crystal, space group, case, method, remark, result
LuPtAs, P63/mmc, r2SCAN structure, DFT-PBEsol, -, ballistic conductance per area (across the (0001) plane) 0.374 ×10¹⁵ S/m²; ballistic conductance per area (across the (10-10) plane) 0.185 ×10¹⁵ S/m²; ballistic conductance per area (across the (11-20) plane) 0.179 ×10¹⁵ S/m²; ballistic conductance per area (across the (10-11) plane) 0.217 ×10¹⁵ S/m²
"bare CoSi2(111), ending in a Si-Co-Si trilayer", -, "Cl atom (bonded to S; one of 2 alike) of intact adsorbed SOCl2, coverage 0.91 per nm²", PBEsol ΔSCF on r²SCAN+rVV10 geometries, "not checked against measurements; at best metastable, as a reacted form is lower", "core-level Cl 2p3/2 binding-energy shift (relative to Cl bonded to S in gaseous SOCl2, after adding the adsorbate-free surface's work function) -3.31 eV"
amorphous HfO₂ surface with an OH density of 6.7 nm⁻², -, "tetrakis(dimethylamido)hafnium adsorbed on a full inhibitor layer of butylphosphonic acid (bound by BuPO3H2 + OH* → PC4H10O3* + H2O; 3.3 per nm²), less one molecule per cell,, slab cell with a surface area of 1.19 nm²", transition-state theory on optB88-vdW//r²SCAN+rVV10, not checked against measurements; one patch of a glass that a learned potential made; with estimated vibrations, Arrhenius activation energy of molecular desorption (250 °C) 1.27 eV; log10 of the rate constant of molecular desorption in s⁻¹ (150 °C) 3.9; log10 of the rate constant of molecular desorption in s⁻¹ (250 °C) 6.9; log10 of the rate constant of molecular desorption in s⁻¹ (350 °C) 8.8
pristine GaN(101̄0), -, "etch step *NH2 + *NH → *N + NH3(g) (NH3 forming from NH2 and a neighbouring NH; once the site has reacted with 3 HF), 0.99 nm² slab model", r²SCAN+rVV10, charges from the smooth valence density, Bader charge of the reacting H atom at the transition state 0.46 e
reaction TiCp2* + H* → Ti(Cp)* + CpH* on Al-terminated Al3Ti(110), -, -, harmonic transition-state theory on optB88-vdW//rev-vdW-DF2, "the same calculation in rev-vdW-DF2 missed its lab check on barriers; a bond is so stretched that an adsorbate may be little more than its pieces; a lower path, on which other bonds change too, may exist; the barrier may be far too high, as the path may not begin at the reactant's lowest pose; the path may not begin at the reactant's pose; DFT didn't follow the whole path", "log10 of the forward rate constant in s⁻¹ (200 °C, per site at unit coverages) 4.2; log10 of the forward rate constant in s⁻¹ (300 °C, per site at unit coverages) 5.6; log10 of the forward rate constant in s⁻¹ (400 °C, per site at unit coverages) 6.7"
amorphous InGaZnO4 (cooled at 270 K/ps), -, "In atom (bonded to 5 O; 3.52 Å from the defect) at an O vacancy holding two H (charge 0; as two H on metals; the missing O was bonded to 1 In, 1 Ga and 2 Zn; nearest metals Ga at 1.8 Å, Zn at 2.0 Å, In at 2.2 Å, Zn at 2.3 Å and In at 3.6 Å)", DFT (r2SCAN), "such values missed their lab check, which had only other elements; a learned potential made the glass", quadrupole coupling C_Q of ¹¹⁵In -118 MHz; field-gradient asymmetry η 0.77
free pair of neutral germanium and barium atoms, -, "lowest-energy state found, classical scattering from the repulsive branch, as a function of c.m. collision energy", scalar-relativistic CCSD(T), not checked against measurements, momentum-transfer cross section (at 100 eV) 5.14 Å²; momentum-transfer cross section (at 300 eV) 3.14 Å²; momentum-transfer cross section (at 1000 eV) 1.73 Å²; momentum-transfer cross section (at 3000 eV) 0.903 Å²
"O-transfer step from adsorbed OOH to the Ru(0001) surface, OOH* → OH* + O*", -, -, harmonic transition-state theory on r²SCAN+rVV10//rev-vdW-DF2, the same calculation in rev-vdW-DF2 missed its lab check on barriers; the path may not begin at the reactant's pose; no saddle was found on the path, "log10 of the backward rate constant in s⁻¹ (300 °C, per site at unit coverages) -21.6"
alpha-Al2O3, R-3c, "Cd on Al's site, in its lowest form at each charge", DFT (r2SCAN), not checked against measurements, "relaxation volume (charge -1, Fermi level at the valence band top) 12.3 Å³; relaxation volume (charge -1, Fermi level at the conduction band bottom) 4.4 Å³; slope of the formation energy with tensile biaxial strain in the (001) plane (charge -1, Fermi level at the valence band top) -450 meV/%; slope of the formation energy with tensile strain under uniaxial stress along [100] (charge -1, Fermi level at the valence band top) -159 meV/%"
the reaction MoO(N(CH3)2)* → MoO* + N(CH3)2* on Mo(111), -, -, optB88-vdW//rev-vdW-DF2, the same calculation in rev-vdW-DF2 missed its lab check, activation barrier from the adsorbed reactant 0.62 eV
gas-phase reaction [Ta(OEt)5]2 → 2 Ta(OEt)5, -, -, a collision-limit estimate on r²SCAN-D4//PBE0-D3(BJ), not checked against measurements, log10 of an upper bound on the high-pressure rate constant in s⁻¹ (200 °C) 5.5; log10 of an upper bound on the high-pressure rate constant in s⁻¹ (300 °C) 8.3; log10 of an upper bound on the high-pressure rate constant in s⁻¹ (400 °C) 10.2
"P21/c Hf₀.₅Zr₀.₅O₂ with 6.25% of the cations replaced by Gd, charge-balanced by O vacancies at 1.56% site concentration", -, "lattice-matched to the polar phase's (111) plane under +2% biaxial strain, own minimum-energy orientation, cation disorder from a single Hf₁₅Zr₁₅Gd₂O₆₃ SQS", r²SCAN+rVV10, not checked against measurements, "mean static permittivity (at fixed strain) 19.4; static permittivity normal to the film (at fixed strain, with its long axis at about 55° to the film's normal, its twofold axis at about 55° to the film's normal and the normal within its obtuse angle) 19.9; mean optical permittivity 4.80; lowest principal static permittivity (at fixed strain) 16.7; middle principal static permittivity (at fixed strain) 20.5; highest principal static permittivity (at fixed strain) 21.0"
wurtzite-type AlN with calcium substituted on 8.33% and tantalum on 4.17% of the cation sites, -, "unstressed, one Al₄₂Ca₄Ta₂N₄₈ SQS, +P to −P along the lowest unconstrained path located, 48 f.u. switched", HSE06 on r²SCAN+rVV10 geometries, -, calculated band gap (at the transition state) 3.34 eV
Si, Fd-3m, "Au on Si's site at the Lomer edge dislocation, Burgers vector 1/2⟨110⟩, line along ⟨110⟩, glide plane (001), core structure: 5/7 ring, one defect per 15.4 Å of line", HSE06 on r²SCAN geometries, the same calculation in r2SCAN missed its lab check; the crystal between the cell's cores is strongly sheared, "binding energy to the dislocation (positive if they attract, Fermi level at mid-gap, charge -1 at the core and 0 in the bulk) 1.25 eV; binding energy to the dislocation (positive if they attract, charge +1) 1.17 eV; binding energy to the dislocation (positive if they attract, charge 0) 1.14 eV; binding energy to the dislocation (positive if they attract, charge -1) 1.34 eV"
amorphous oxide with a metal composition of In:Ga:Zn = 2:1:2, -, "O atom (bonded to 1 In and 3 Zn; 3.96 Å from the defect) at interstitial H (charge +1; as a hydroxyl; nearest metals Zn at 2.4 Å, In at 2.5 Å, Ga at 2.5 Å, Ga at 2.5 Å and Zn at 2.6 Å)", HSE06 on r²SCAN geometries, such values missed their lab check; a learned potential made the glass, quadrupole coupling C_Q of ¹⁷O 1.55 MHz
low quartz (SiO₂), -, "pair made of the hydrogen interstitial and the fluorine interstitial, charge -1, spin 1/2, about C1 symmetry, nucleus: O with 2 Si at 1.60 to 1.70 Å, 2.29 Å from the atom with the most spin", hybrid DFT (HSE06), this charge is never the stable one, isotropic ¹⁷O hyperfine coupling a -31.0 MHz; axial ¹⁷O hyperfine coupling b (A∥ = a + 2b) -8.41 MHz; quadrupole coupling eQVzz/h of ¹⁷O -4.97 MHz; field-gradient asymmetry η 0.36; net spin on the atom (in its Voronoi cell) 0.046 electrons; net s spin on the atom (in its PAW sphere) 0.004 electrons
gas-phase reaction SiF3(NHtBu) → SiF3(NH2) + Me2C=CH2, -, -, PBE0-D3(BJ), not checked against measurements, reaction enthalpy at 298 K 71.8 kJ/mol; reaction entropy at 298 K and 1 bar 185 J/(mol K)
otherwise clean (110)-oriented GaAs surface, -, "reaction H2(g) + CH3* → H* + CH4(g) (exchange with a surface group; the molecule's H atom bonds to the surface group's C atom, and the rest of the molecule stays on the surface) at a surface Ga atom, next to an H-covered As atom, in-plane cell area 1.35 nm²", RPBE//r²SCAN+rVV10, not checked against measurements, "adsorption energy before reaction (negative if bound) 0.07 eV; reaction energy (from the separated reactants to the separated products) -0.25 eV; reaction energy (from the separated reactants to the adsorbed products, before desorption) -0.09 eV; desorption energy of the gaseous product -0.16 eV"
amorphous oxide with a metal composition of In:Ga:Zn = 1:1:2, -, "O atom (neighbours Zn at 1.94 Å (which has 3 O), Zn at 1.99 Å (3 O), In at 2.25 Å (6 O), In at 2.26 Å (5 O); 2.8 Å from the defect) at an O vacancy (charge +1; the missing O was bonded to 1 In, 1 Ga and 2 Zn; nearest metals Zn at 1.7 Å, Zn at 2.0 Å, In at 2.3 Å, Ga at 2.9 Å and Ga at 3.7 Å)", DFT (r2SCAN), not checked against measurements; a learned potential made the glass; this form is never the stable one in HSE06, isotropic ¹⁷O hyperfine coupling -53.8 MHz; principal ¹⁷O hyperfine value (smallest in size) -43.0 MHz; principal ¹⁷O hyperfine value (middle in size) -43.3 MHz; principal ¹⁷O hyperfine value (largest in size) -75.1 MHz
"TiO₂:Al (rutile, 4 Al_Ti + 2 V_O in 12 f.u.)", -, "one quasi-random cell, stress-free, space group Pm", HSE06 on r²SCAN+rVV10 geometries, not checked against measurements, calculated band gap 3.73 eV
orthorhombic hafnium zirconium oxide HfZrO₄, No. 65, yttrium-for-zirconium substitution, hybrid DFT (HSE06), a lower state may be missing; a further charge may be stable; not checked against measurements, highest stable charge 1 e; lowest stable charge -1 e
GaF₃ (011̄2) with one GaF₃ unit added, -, "reaction Ga* + F* + CH4(g) → Ga(CH3)* + HF(g) at the added Ga atom (originally bonded to 6 F), A = 2.01 nm² per surface cell", r²SCAN+rVV10, not checked against measurements, reaction energy of the ligand's uptake 0.56 eV
reaction WOCl₄(g) + SiH₃N(CH₃)₂(g) → WO(N(CH₃)₂)Cl₃(g) + SiH₃Cl(g), -, -, PW6B95-D3(BJ)//ωB97X-D3(BJ), not checked against measurements, "activation enthalpy at 298 K (from separated reactants, singlet path) 6.3 kJ/mol"
"titanium-doped tetragonal-phase HfO₂ (P42/nmc), doping level 6.25% of cation sites", -, "stress-free, Hf₃₀Ti₂O₆₄ SQS supercell, one configuration", hybrid DFT (HSE06), "not checked against measurements; the tetragonal cell is distorted, and is tetragonal only on average", calculated band gap (counting any defect levels) 5.24 eV